Computed values

gaseous Fe(PF3)2, name: bis(trifluorophosphine)iron by binary-encounter-Bethe (BEB) theory on Hartree-Fock orbitals with an ωB97M-V threshold (remark: not checked against measurements; Hartree-Fock's electronic state may differ from DFT's) -> maximum total electron-impact ionization cross section 13.4 Å², E(σ$_{max}$) for electron-impact ionization 110 eV
gaseous Ga(MeCp), name: (methylcyclopentadienyl)gallium by binary-encounter-Bethe (BEB) theory on Hartree-Fock orbitals with an ωB97M-V threshold (remark: not checked against measurements) -> maximum total electron-impact ionization cross section 16.8 Å², E(σ$_{max}$) for electron-impact ionization 70 eV
gaseous tBuF, name: tert-butyl fluoride by binary-encounter-Bethe (BEB) theory on Hartree-Fock orbitals with an ωB97M-V threshold -> maximum total electron-impact ionization cross section 11.2 Å²
gaseous IBr, name: iodine monobromide by binary-encounter-Bethe (BEB) theory on Hartree-Fock orbitals with an ωB97M-V threshold (remark: not checked against measurements) -> maximum total electron-impact ionization cross section 9.35 Å², E(σ$_{max}$) for electron-impact ionization 57 eV
gaseous WO(OMe), name: methoxooxotungsten by binary-encounter-Bethe (BEB) theory on Hartree-Fock orbitals with an ωB97M-V threshold (remark: not checked against measurements; Hartree-Fock's electronic state may differ from DFT's) -> maximum total electron-impact ionization cross section 10.1 Å², E(σ$_{max}$) for electron-impact ionization 83 eV
gaseous TiF4(OH2), name: aquatetrafluorotitanium by binary-encounter-Bethe (BEB) theory on Hartree-Fock orbitals with an ωB97M-V threshold (remark: not checked against measurements; Hartree-Fock's electronic state may differ from DFT's) -> maximum total electron-impact ionization cross section 8.45 Å², E(σ$_{max}$) for electron-impact ionization 121 eV
gaseous Pt(CO)2(PH3), name: dicarbonyl(phosphine)platinum by binary-encounter-Bethe (BEB) theory on Hartree-Fock orbitals with an ωB97M-V threshold (remark: not checked against measurements; Hartree-Fock's electronic state may differ from DFT's) -> maximum total electron-impact ionization cross section 15.5 Å², E(σ$_{max}$) for electron-impact ionization 80 eV
gaseous Zr(tBu)Cl3, name: (tert-butyl)trichlorozirconium by binary-encounter-Bethe (BEB) theory on Hartree-Fock orbitals with an ωB97M-V threshold (remark: not checked against measurements; Hartree-Fock's electronic state may differ from DFT's) -> maximum total electron-impact ionization cross section 23.0 Å², E(σ$_{max}$) for electron-impact ionization 74 eV
gaseous Ta(NEt)F3, name: (ethylimido)trifluorotantalum by binary-encounter-Bethe (BEB) theory on Hartree-Fock orbitals with an ωB97M-V threshold (remark: not checked against measurements; Hartree-Fock's electronic state may differ from DFT's) -> maximum total electron-impact ionization cross section 13.3 Å², E(σ$_{max}$) for electron-impact ionization 93 eV
gaseous MoO2(NMe2)2, name: bis(dimethylamido)dioxomolybdenum by binary-encounter-Bethe (BEB) theory on Hartree-Fock orbitals with an ωB97M-V threshold (remark: not checked against measurements; Hartree-Fock's electronic state may differ from DFT's) -> maximum total electron-impact ionization cross section 21.0 Å², E(σ$_{max}$) for electron-impact ionization 84 eV
gaseous Ru(CO)3(PF3), name: tricarbonyl(trifluorophosphine)ruthenium by binary-encounter-Bethe (BEB) theory on Hartree-Fock orbitals with an ωB97M-V threshold (remark: not checked against measurements; Hartree-Fock's electronic state may differ from DFT's) -> maximum total electron-impact ionization cross section 17.3 Å², E(σ$_{max}$) for electron-impact ionization 100 eV
gaseous IrFCl3, name: trichlorofluoroiridium by binary-encounter-Bethe (BEB) theory on Hartree-Fock orbitals with an ωB97M-V threshold (remark: not checked against measurements; its ionization threshold is unsure; Hartree-Fock's electronic state may differ from DFT's) -> maximum total electron-impact ionization cross section 13.4 Å², E(σ$_{max}$) for electron-impact ionization 82 eV
gaseous RuCp(SiH3)(CO), name: carbonyl(cyclopentadienyl)(silyl)ruthenium by binary-encounter-Bethe (BEB) theory on Hartree-Fock orbitals with an ωB97M-V threshold (remark: not checked against measurements; Hartree-Fock's electronic state may differ from DFT's) -> maximum total electron-impact ionization cross section 22.5 Å², E(σ$_{max}$) for electron-impact ionization 75 eV
gaseous SiI(OMe)2, name: iododimethoxosilicon by binary-encounter-Bethe (BEB) theory on Hartree-Fock orbitals with an ωB97M-V threshold (remark: not checked against measurements) -> maximum total electron-impact ionization cross section 16.0 Å², E(σ$_{max}$) for electron-impact ionization 72 eV
gaseous GaMe2(CH2SiMe3), name: dimethyl(trimethylsilylmethyl)gallium by binary-encounter-Bethe (BEB) theory on Hartree-Fock orbitals with an ωB97M-V threshold (remark: not checked against measurements) -> maximum total electron-impact ionization cross section 23.5 Å², E(σ$_{max}$) for electron-impact ionization 72 eV
gaseous SnH3, name: tin trihydride by binary-encounter-Bethe (BEB) theory on Hartree-Fock orbitals with an ωB97M-V threshold -> maximum total electron-impact ionization cross section 5.75 Å²